Calculated properties

crystal & symmetry & system & functional & remark & result \\
\hline
the reaction Ru(CH2CHCHCH2)(PhEt)* → Ru(cyclo[C(CHCH3)CHCHCHCHCH])(CH2CHCHCH2)* + H* on Ru(0001) precovered with 7.5 H per nm² & - & 1.59 nm² cell, PhEt: ethylbenzene & harmonic transition-state theory on rev-vdW-DF2 & this method missed its lab check on clean surfaces' barriers; may be too fast, as any rise to the separated fragments isn't counted & lg(k$_{fwd}$/s⁻¹) at 200 °C 9.9; lg(k$_{fwd}$/s⁻¹) at 300 °C 10.4; lg(k$_{fwd}$/s⁻¹) at 400 °C 10.7; log10 of the reactive sticking coefficient at 300 °C, neglecting site blocking by the layer 0.0 \\
isolated system of one neutral vanadium atom and one neutral indium atom & - & Φ = V/V$_{C}$, with V$_{C}$ the bare-nucleus Coulomb repulsion, lowest electronic state found & scalar-relativistic r2SCAN & not checked against measurements; r2SCAN's free V atom has a configuration that isn't the lowest in CCSD(T) & screening function at r = 1 Å 0.00919; screening function at r = 1.1 Å 0.00679; screening function at r = 1.2 Å 0.00499; screening function at r = 1.3 Å 0.00359; screening function at r = 1.4 Å 0.00257; screening function at r = 1.5 Å 0.00183 \\
polar orthorhombic HfO$_{2}$ & Pca2$_{1}$, #29 & N–H defect pair (N$_{\mathrm{O}}$–H$_{\mathrm{i}}$), lowest-energy configuration for each charge state & r²SCAN & not checked against measurements & lowest principal value of the elastic dipole tensor for q = -2, E$_{F}$ = E$_{VBM}$ (positive = expansive) 1.8 eV; intermediate principal value of the force dipole tensor (elastic dipole, positive for dilation of the crystal) in the -2 charge state, E$_{F}$ at the valence band top 10.5 eV; P$_{1}$ in the -2 charge state for E$_{F}$ = E$_{v}$ (elastic dipole principal values ordered P$_{1}$ ≥ P$_{2}$ ≥ P$_{3}$, positive for dilatation of the crystal) 15.7 eV \\
beta-Si$_{3}$N$_{4}$ & - & Ga substituting for Si, charge 0, spin 1/2, about Cs symmetry, nucleus: N with 2 Si at 1.77 Å and 1 Ga at 1.95 Å, with the most spin & r2SCAN on HSE06 geometries & - & ¹⁴N quadrupole coupling constant e²qQ/h 3.07 MHz; integrated spin magnetization in the atom's Voronoi volume 0.628 electrons \\
gas-phase silylation Cu(P(CH3)3)(acac) + SiH4 → Cu(P(CH3)3)(SiH3) + Hacac & - & Hacac: acetylacetone (enol), acac: acetylacetonate & PBE0-D3(BJ)//ωB97X-D3(BJ) & not checked against measurements & ΔH of reaction at 298 K 70.6 kJ mol⁻¹ \\
aqueous reaction Si(OH)$_{2}$NH(SiH$_{2}$NH)$_{3}$ (ring cluster model of silicon nitride) + H$_{3}$PO$_{4}$ with Si–N cleavage at Si(OH)$_{2}$-NH & - & associative attack at 1 molar etchant, with 3 more water molecules included explicitly & ωB97M-V/C-PCM//B3LYP-D4 & this method missed its lab check; ωB97M-V's Si-N barriers are far below those from measured etch rates & free energy of activation ΔG$_{act}$ (25 °C, max. rise from reactants or any prior minimum) 37.7 kJ mol⁻¹; log10 of the Eyring rate constant per bond (s⁻¹) at 25 °C and 1 M etchant 6.2 \\
rhombohedral ZnInGaO$_{4}$ (zinc indium gallium oxide) & R3m, #160 & Sn substituting for Ga, ordered model, q = +1, n$_{def}$ = 1×10²⁰ cm⁻³, without phonon-carrier scattering & HSE06 (partly with r2SCAN force constants) + T-matrix and Boltzmann transport & the same calculation in r2SCAN missed its lab check on dopants that give free carriers; the defect's scattering is probably a little low; the real, disordered material conducts heat much less well & phonon thermal conductivity normal to the c-axis at 300 K 26.2 W/m-K; κ$_{L}$ ∥ c at 300 K 19.0 W/m-K \\
amorphous indium zinc oxide with an atomic In:Zn ratio of 1:3 & - & O atom (of a hydroxyl; neighbours Zn at 1.94 Å (which has 4 O), Zn at 1.97 Å (4 O), Zn at 2.09 Å (4 O); H at 1.015 Å; 1.02 Å from the defect) at interstitial H (charge +1; as a hydroxyl; nearest metals Zn at 2.4 Å, Zn at 2.5 Å, Zn at 2.5 Å, Zn at 2.5 Å and In at 2.6 Å), 1 eV line broadening, absolute energy scale set by the measured peak of ZnO & r2SCAN with half a core hole & such values missed their lab check; a learned potential made the glass & O K-edge XANES onset energy at σ = 0.25 Mb 533.62 eV; O K-edge XAS centroid (528–548 eV) 540.67 eV; location of the 1st of 3 maxima in the O K-edge absorption cross-section 538.7 eV; photon energy of O K-edge absorption peak 2 of 3 542.1 eV; hν at O K-edge XAS peak 3 of 3 545.8 eV \\
gaseous ZrCl3I & - & name: trichloroiodozirconium & ωB97M-V without VV10//ωB97X-D3(BJ) & not checked against measurements & orientationally averaged static electronic polarizability 17.5 Å3 \\
4H-SiC & - & Ir substituting for C, 4H polytype, quasicubic carbon site, +1 charge state, defect density 1 × 10²⁰ cm⁻³, without phonon-electron scattering, orientational average & PBEsol (partly with r2SCAN force constants) + T-matrix and Boltzmann transport & the same calculation in r2SCAN missed its lab check on dopants that give free carriers; the defect's scattering is probably a little low; from a small supercell, whose images affect the defect strongly & loss of lattice thermal conductivity (LTC) at 300 K 70 %; 300 K thermal resistivity rise due to defects 5.5 m K/kW \\
isolated system of one neutral scandium atom and one neutral tantalum atom & - & head-on impact, CM-frame energies, lowest electronic state obtained & scalar-relativistic LDA & not checked against measurements & closest-approach distance at 300 eV 0.834 Å; closest-approach distance at 1000 eV 0.612 Å; closest-approach distance at 3000 eV 0.4374 Å \\
AlH$_{3}$I* → AlH$_{3}$* + I* on the Al-terminated Al$_{3}$Ti(110) surface & - & - & r2SCAN+rVV10//rev-vdW-DF2 & the same calculation in rev-vdW-DF2 missed its lab check & E$_{TS}$ − E$_{IS}$, with the adsorbed reactant as initial state 0.31 eV \\
cubic NbC (niobium carbide) & Fm-3m, #225 & Co impurity, rich limits from the elemental reference phases or the onset of spontaneous vacancy formation, neglecting secondary compound phases & optB86b-vdW on r2SCAN geometries & the same calculation in r2SCAN missed its lab check; this route is in doubt & equilibrium E$_{a}$ for Nb-vacancy-assisted diffusion from the ground-state site, Nb-rich 7.56 eV; equilibrium E$_{a}$ for C-vacancy-assisted diffusion from the ground-state site, Nb-rich 2.37 eV; equilibrium E$_{a}$ for Nb-vacancy-assisted diffusion from the ground-state site, C-rich 7.19 eV; equilibrium E$_{a}$ for C-vacancy-assisted diffusion from the ground-state site, C-rich 2.49 eV \\
interstitial H in amorphous In-Ga-Zn oxide (In:Ga:Zn = 2:1:2) & - & 161-atom sample no. 4 & HISS + transition-state theory with r2SCAN prefactors & a learned potential made the glass; the activation energy is too high, to judge by measurements; corrected for the glass's own relaxation & log10 of the defect diffusivity in cm²/s, charge +1, 100 °C -18.5; log10 of the defect diffusivity in cm²/s, charge +1, 200 °C -14.6; log10 of the defect diffusivity in cm²/s, charge +1, 300 °C -12.2; log10 of the defect diffusivity in cm²/s, charge +1, 400 °C -10.6 \\
hexagonal NbN (niobium nitride) & P-6m2, #187 & Al impurity, rich limits from the elemental reference phases or the onset of spontaneous vacancy formation, neglecting secondary compound phases & r²SCAN & not checked against measurements & activation energy for interstitial diffusion at equilibrium under Nb-rich conditions, referenced to the most stable site 8.07 eV; activation energy for interstitial diffusion at equilibrium under N-rich conditions, referenced to the most stable site 10.73 eV \\
diamond cubic Si & Fd-3m & Ag on Si's site next to interstitial H, charge +1, spin 1/2, about C1 symmetry, nucleus: Si with 4 Si at 2.35 to 2.36 Å, 3.74 Å from the atom with the most spin & DD-PBE0 on HSE06 geometries & the isotropic part lacks core polarization & isotropic hyperfine constant a(²⁹Si) -14.5 MHz; anisotropic part b of the silicon-29 hyperfine interaction (where A∥ = a + 2b) -4.26 MHz \\
bare W(110) & - & reaction Hf(MeCp)2Me2 → C14H19Hf* + H* (by C-H scission; Hf(MeCp)2Me2 = dimethylbis(methylcyclopentadienyl)hafnium) at a full inhibitor layer of aniline (bound by aniline → C6H6N* + ½ H2; 2.0 per nm²), less one molecule per cell,, 1.48 nm² cell, gas at 10 Pa & transition-state theory on optB88-vdW//r2SCAN+rVV10 & not checked against measurements; an unconfirmed saddle; with estimated vibrations & log10 of the net turnover frequency in s⁻¹ at 150 °C, neglecting competing reactions 4.1; log10 of the net turnover frequency in s⁻¹ at 250 °C, neglecting competing reactions 3.8; log10 of the net turnover frequency in s⁻¹ at 350 °C, neglecting competing reactions 3.0 \\
cubic Al$_{3}$Sc intermetallic & Pm-3m, #221 & freestanding 1.02-nm-thick (100)-oriented thin film, 5-atomic-layer slab with two Al-terminated surfaces & r²SCAN & not checked against measurements & excess energy with respect to bulk at 0 K with metallic aluminum as the reference for surplus atoms 0.284 eV atom⁻¹; excess energy normalised by nominal surface area (T = 0 K, extra atoms referred to aluminum metal) 1.36 J m-2 \\
monoclinic HfO$_{2}$, space group P21/c, doped with neodymium (6.25% of cation sites) and containing 1.56% compensating oxygen vacancies & - & zero external stress, random alloy modelled by one Hf$_{30}$Nd$_{2}$O$_{63}$ SQS & r2SCAN+rVV10 & not checked against measurements & total energy relative to the ferroelectric orthorhombic phase (Pca21) -21.0 meV per formula unit \\
borosilicate glass with a 4:15 molar ratio of boron to silicon (model composition Si$_{30}$B$_{8}$O$_{72}$) & - & reaction B-O + H2O → B-OH + H-O of one molecule with one B-O bond, for one 1.37 Å bond taken as typical, with O (linking 1 B and 1 Si at 130°) displaced from the attacked B (3-fold coordinated by O) & PBE0-D3(BJ) on r2SCAN+rVV10 geometries & not checked against measurements; the glass is a bond-switching model; other bonds change too & insertion energy of the intact molecule from the gas phase to a site beside the bond in the empty glass -0.48 eV \\
MgAg2Zn & Fm-3m & r2SCAN structure & PBEsol & - & v$_{F}$ (Fermi-surface average) 13.7 ×10⁵ m/s \\
corundum (Al$_{2}$O$_{3}$) & - & Rh substituting for Al, spin magnetic moments of 0 and 1 μB in charge states 0 and -1, respectively & DD-r2SCAN + one-dimensional multiphonon theory with HSE06 coupling & from an extrapolated curve; such values missed their lab check badly, and real capture can be far faster & σ$_{n}$ (direct multiphonon, 300 K, q = 0) 3.2e-21 cm² \\
Mo(110)-(2×1) with 0.5 ML of O in threefold hollow sites & - & surface Mo atom (bonded to H, O and 10 Mo; 1.2 Å below the adsorbate-free surface's top heavy atom) beside reacted BuSH (split into C4H9S (on Mo) and H (on Mo)), θ = 0.89 nm⁻² & r2SCAN+rVV10 & other products may be lower & bond distance R(Mo–H) 1.98 Å; bond distance R(Mo–O) 2.04 Å; shortest Mo–Mo bond length 2.60 Å; max. Mo-Mo bond distance 3.21 Å \\
aqueous conversion of [BiCl4(H2O)2]⁻ (octahedral, singlet) to [BiCl4(H2O)]⁻ (square pyramidal, singlet) & - & reaction balanced with liquid water & ωB97M-V/SMD//B3LYP-D4 with no outer waters & not checked against measurements & ΔG° at 25 °C -7.2 kJ mol⁻¹ \\
orthorhombic Li$_{2}$Ga intermetallic & Cmcm, #63 & r²SCAN meta-GGA geometry, axes labelled b, a, c from longest to shortest & LAK & - & v$_{F}$ (Fermi-surface average) 9.63 ×10⁵ m/s \\
the reaction Ir(EtCp)(chd)(g) + 9/2 CH3CH(CH3)OH(g) → Ir(s) + 9/2 CH3C(CH3)O(g) + 13/2 C2H4(g) & - & chd: 1,3-cyclohexadiene & CCSD(T) with measured sublimation enthalpies & - & reaction enthalpy at 298 K 4.40 eV \\
gaseous BHCl & - & name: chlorohydridoboron & ωB97M-V//ωB97X-D3(BJ) & not checked against measurements & vertical ionization potential 8.59 eV; vertical electron affinity (VEA) 0.22 eV; adiabatic electron affinity (AEA) 0.73 eV; VDE (anion) 1.31 eV \\
4H-SiC (P63mc) doped with aluminum to 3.0×10²¹ cm⁻³ (6.25% of the silicon sites) & - & periodically repeated neutral dopants, h site coordinated by 4 C, r2SCAN lattice constants of the pristine host, site symmetry 3m, no SOC & HSE06 on r2SCAN geometries & not checked against measurements; another form is close in energy, and other methods may prefer it & hole–dopant coupling strength (RMS matrix element × cell volume, Δk = 1.18 Å⁻¹, 0.60 eV from the VBM) 78 eV Å³ \\
calcium- and hafnium-codoped wurtzite AlN, with 4.17% and 4.17% of cation sites occupied, respectively & - & σ = 0, monodomain, single SQS configuration, Al$_{44}$Ca$_{2}$Hf$_{2}$N$_{48}$ & LDA & not checked against measurements & piezoelectric stress coefficient e$_{33}$ 1.87 C/m²; piezoelectric stress coefficient e$_{31}$ -0.69 C/m²; piezoelectric stress coefficient e$_{15}$ -0.36 C/m²; e$_{31}$,f -1.41 C/m² \\
ZnO (P63mc) with Br on 2.78% of the O sites (1.2×10²¹ cm⁻³) & - & periodic array of neutral dopants, at the undoped r2SCAN lattice, no spin-orbit coupling & r²SCAN & not checked against measurements & M$_{rms}$·V$_{cell}$ for dopant scattering of electrons (q = 0.60 Å⁻¹, states 1.05 eV from E$_{c}$) 53 eV Å³ \\
the reaction CHCHCHCHCCHC* → CCHCHCHCCHC* + H* on Ni(111) & - & - & harmonic transition-state theory on RPBE//rev-vdW-DF2 & - & lg(k$_{fwd}$/s⁻¹) at 200 °C 8.5; lg(k$_{fwd}$/s⁻¹) at 300 °C 9.4; lg(k$_{fwd}$/s⁻¹) at 400 °C 10.0; log10 of the site-normalized backward rate constant in s⁻¹ at unit coverages, 300 °C 8.0 \\
rhombohedral Sr$_{2}$N (strontium nitride) & R-3m, #166 & at the r2SCAN equilibrium geometry & r2SCAN + spin-orbit coupling + Boltzmann transport with a constant mean free path & not checked against measurements; without dispersion, so weakly bound layers or chains may lie too far apart & transverse orbital magnetoresistance Δρ/ρ at Bλ = 100 T nm (averaged over three axes) 0.20 %; transverse orbital magnetoresistance Δρ/ρ at Bλ = 1000 T nm (averaged over three axes) 15 %; orbital Δρ/ρ (B ∥ I, three-axis average, Bℓ = 100 T nm) 0.16 %; orbital Δρ/ρ (B ∥ I, three-axis average, Bℓ = 1000 T nm) 14 % \\